CsNaLiTaS4 (space group I-4) (at 2 GPa) was studied in rev-vdW-DF2, where its volume equals 26.0 Å³ per atom.